Computed values

wurtzite InN [P63mc], interstitial C by HSE06 => nearest-neighbour C–N distance, charge state +4 1.23 angstrom
CH3N(CH)CH3* dissociation to CH3N(C)CH3* + H* on the CoAl(110) surface exposing both Al and Co by rev-vdW-DF2 (remark: the saddle is mainly another motion than the bond's breaking) => C–H distance in the transition state, breaking bond 1.15 angstrom, ν_imag of the transition state (magnitude, slab frozen) 324 1/cm, net QTAIM charge on the adsorbate in the transition state -0.73 e, E_ZPE(TS) − E_ZPE(IS) -0.05 eV
dissociative ionization of gaseous SeBr(NH2) by electron impact to give SeBr + NH2⁺ + 2 e⁻ by ωB97M-V//ωB97X-D3(BJ) (remark: not checked against measurements) => thermodynamic threshold energy at 0 K 13.62 eV
a 6-atom Cu cluster on bare α-Al2O3(0001), lowest form found, unreacted with the surface by HSE06+D3(BJ)//r2SCAN+rVV10 (remark: the same calculation in r2SCAN+rVV10 missed its lab check; the flat form isn't level) => Eb = [n E_adatom/slab − E_cluster/slab − (n − 1) E_slab]/n 1.41 eV, per-atom atomization energy of the supported cluster, to free atoms and the bare surface 2.48 eV, energy to split into supported clusters of 4 and 2 atoms 1.51 eV
ceria (cerium(IV) oxide) [Fm-3m, no. 225], fluorine substitutional on oxygen (F_O), Δμi = 0 for all elements, relative to the elemental phases by r2SCAN with HSE06 band edges (remark: not checked against measurements) => E_form (EF at midgap) -2.17 eV, stable charge state q at midgap EF 1 e
OH-terminated amorphous InGaZnO4 (restructured, HF uptake of 5.2 molecules nm⁻²), removal of one surface atom as H2O(g), 1.16 nm² supercell by r2SCAN+rVV10 (remark: not checked against measurements; a rebuilt layer, which a real surface needn't reach; an upper bound; one patch of a glass that a learned potential made) => lowest removal energy found among the sites, with any ligands supplied by the surface 1.15 eV
an isolated pair of neutral Ca and Pd atoms, lowest electronic state found, relative to the separate atoms by scalar-relativistic ωB97M-V (remark: not checked against measurements) => interatomic potential energy U(r) at r = 1.2 Å 45.84 eV, interatomic potential energy U(r) at r = 1.3 Å 28.59 eV, interatomic potential energy U(r) at r = 1.4 Å 17.47 eV, interatomic potential energy U(r) at r = 1.5 Å 10.36 eV, interatomic potential energy U(r) at r = 1.6 Å 5.844 eV, interatomic potential energy U(r) at r = 1.8 Å 1.179 eV
(C, O)-codoped wurtzite Al0.75Sc0.25N (4.17% and 4.17% of anion sites, respectively), relaxed lattice parameters and positions (zero stress), one Al36Sc12C2N44O2 SQS, no configurational averaging by r2SCAN+rVV10 => volume/cation 22.45 Å3, c/a 1.529, mean u parameter 0.3967